[PBEsol ΔSCF on HSE06 geometries] SiO2/Si(001) (model 3), Si atom (bonded to 1 P at 2.30 Å and 3 Si at 2.36 to 2.41 Å; bonded to the added P; 2.1 Å into the Si from the interface) at a Si dangling bond (backed by three Si, a centre of the Pb family) with P in place of the Si (charge 0; 0.8 Å into the Si from the interface) in a stack (remark: atoms' shifts narrowly missed their lab check; one small model of the interface; the frozen core made Si's shifts 12% too large in test molecules): Si 2p CLS vs. the same atom with the defect absent = 0.32 eV, initial-state component of the Si 2p CLS vs. the same atom in the defect-free cell = 0.33 eV, ΔEB^final(Si 2p), screening term only, vs. the same atom without the defect = -0.01 eV
[PBEsol ΔSCF on r2SCAN geometries] diamond cubic silicon, point defect Ca_i, charge +2, atom: Si with 4 Si at 2.31 to 2.50 Å and 1 Ca at 2.58 Å, 2.6 Å from the defect (remark: such values missed their lab check; one k-point can split like atoms by about 0.3 eV; the frozen core may make Si's shifts 10 to 20% too large): EB(Si 2p) − EB(Si 2p, perfect crystal) = 0.92 eV